crystal & space group & method & remark & electron effective mass [m0] \\
\hline
TaNbV2O10 & Amm2 & LDA+U & doubtful & 1.12 \\